Calculated properties

crystal  method  E − E_initial [eV]
Si: silicon with 2 B added and 1 Si removed, structure f05052  Ours   (PBEsol)  -0.23